Compound, Symmetry, Functional, m_e* [m₀]
ordered In0.5Al0.375Ga0.125P0.75As0.25, Pm, PW91, 0.07